Bi4P4TeS5 (P2/m, No. 10) by AM05 (remark: doubtful: the cell and its end members may not have kept one structure) => energy of mixing from Bi2P2Te3 and Bi2P2S3 in the R-3m structure 42.14 meV/atom
Bi2P2Te2S (P2/m, No. 10) by r2SCAN meta-GGA (remark: doubtful: it includes the strain energy of another functional's geometry) => energy of mixing from Bi2P2Te3 and Bi2P2S3 in the R-3m structure -0.331 meV/atom